Simulation summary

compound  case  functional  remark  formation energy of absorbed N from gas-phase NH3 with 3/2 H2(g) as by-product (negative means exothermic) [eV]  energy relative to adsorbed N [eV]
subsurface N_i beneath Si/Ti-terminated Ti5Si3(0001)  N areal density 2.1 nm⁻², energetically preferred site in the top 2.15 Å of the solid  rev-vdW-DF2  this method missed its lab check on pure metals  -3.54  -1.81